Simulation summary

Q: What does GGA-PBEsol give for a neutral V vacancy in V3Pd4 [P6/mmm] (28-atom cell)?
A: The density of states within about 0.4 eV of the Fermi energy is 0.939 states/eV per atom.

Task: estimate the GGA-PBEsol result for neutral V_{Pt} (next to 6 Ca and 3 Sn) in CaPtSn [P31m] (27-atom cell).
Answer: density of states within about 0.4 eV of the Fermi energy 0.493 states/eV per atom

Q: What does DFT-LDA give for Si substituting for C in U2RhC2 [I4/mmm] (1 in 10)?
A: The density of states within about 0.4 eV of the Fermi energy is 1.796 states/eV per atom, the spin polarization near EF is 23.26 %, the net spin magnetic moment per cell is 5.702 μB and the maximum site-projected spin moment is 0.934 μB.

Task: estimate the v2-sregTM result for N_{S} (4-fold site) in Ag2V3S6Te [P-62m] (5.56% N).
Answer: density of states within about 0.4 eV of the Fermi energy 0.419 states/eV per atom

Q: What does BEEF-vdW give for B substituting for N in MnN [I4/mmm] (1 in 16)?
A: The density of states within about 0.4 eV of the Fermi energy is 0.499 states/eV per atom, the spin polarization near EF is -5.67 %, the net spin magnetic moment per cell is 0.856 μB and the maximum site-projected spin moment is 3.055 μB.

Q: What does r2SCAN+rVV10 give for Cl substituting for O (4-fold site) in NiCu3O6 [Cmmm] (1 in 18)?
A: The density of states within about 0.4 eV of the Fermi energy is 0.328 states/eV per atom, the spin polarization near EF is -33.88 %, the net spin magnetic moment per cell is 9.969 μB and the maximum site-projected spin moment is 0.930 μB.

Q: What does r²SCAN give for Hf3Ni2Si2Ge2 [Cm]?
A: The density of states within about 0.4 eV of the Fermi energy is 0.365 states/eV per atom and the mixing energy relative to Hf3Ni2Si4 and Hf3Ni2Ge4 in the C2/m structure is 10.73 meV atom⁻¹.

Task: estimate the TM result for neutral Ag_{Sn} in BaAgSn [P4/nmm] (24-atom cell).
Answer: density of states within about 0.4 eV of the Fermi energy 0.594 states/eV per atom

Q: What does GGA-PBEsol give for a neutral Mo-on-Ti antisite (site 1 of 2) in TiMoSiC3 [P3m1] (48-atom cell)?
A: The density of states within about 0.4 eV of the Fermi energy is 0.336 states/eV per atom.

Q: What does r²SCAN give for neutral O_{i} in HfPtCuIn [F-43m] (32-atom cell)?
A: The density of states within about 0.4 eV of the Fermi energy is 0.304 states/eV per atom.

Q: What does HSE give for W [Pm-3n]?
A: The density of states within about 0.4 eV of the Fermi energy is 0.266 states/eV per atom.

Q: What does HSE give for Co substituting for Ni in Ba6NiCu [P-31c] (1 in 4)?
A: The density of states within about 0.4 eV of the Fermi energy is 0.774 states/eV per atom.

Q: What does r²SCAN give for Zr_{Y} in MgY2Ag5 [I4/mmm] (1 in 8)?
A: The density of states within about 0.4 eV of the Fermi energy is 0.553 states/eV per atom.

Task: estimate the r²SCAN result for Mg14GaSn [P-6m2].
Answer: density of states within about 0.4 eV of the Fermi energy 0.392 states/eV per atom

Q: What does HSE give for Sn_{V} (7-fold site) in V5S4 [I4/m] (1 in 15)?
A: The density of states within about 0.4 eV of the Fermi energy is 0.404 states/eV per atom.

Q: What does HSE06+D3(BJ) give for ordered WVS3.5Se0.5 [P3m1]?
A: The density of states within about 0.4 eV of the Fermi energy is 0.040 states/eV per atom, the spin polarization near EF is 48.65 % and the maximum site-projected spin moment is 1.164 μB.